DFT results

formula, system, functional, remark, result
a (110) superlattice of rock-salt SrO and BaO, "3 and 1 cation planes in turn, stress-free, space group Pmmm", DFT (PBEsol), not checked against measurements, "ω_min of the optical phonons at Γ (16-atom cell, nonanalytic term excluded) 61 cm⁻¹; maximum optical phonon frequency at Γ (16-atom cell, LO–TO splitting neglected) 411 cm⁻¹"
perovskite LaScO3, "(110) film at 0% biaxial strain, space group P-1", DFT (PBEsol), not checked against measurements, "ω_min of the optical phonons at Γ (20-atom cell, nonanalytic term excluded) 90 cm⁻¹; maximum optical phonon frequency at Γ (20-atom cell, LO–TO splitting neglected) 662 cm⁻¹"